First-principles data

## monoclinic hafnium oxide (space group P2_1/c, #14), Ta_{Hf}-H_{i} pair, charge -1, spin 1/2, about C1 symmetry, nucleus: O with 2 Hf at 2.01 to 2.09 Å, 1 Ta at 2.09 Å and 1 H at 2.14 Å, 2.09 Å from the atom with the most spin
PBEsol on HSE06 geometries results
isotropic ¹⁷O hyperfine constant A_iso: 1.87 MHz
¹⁷O anisotropic hfi parameter (A∥ − a)/2: -3.43 MHz
¹⁷O quadrupole coupling constant: -1.88 MHz
spin-up minus spin-down electron count in the atom's Voronoi cell: 0.038 electrons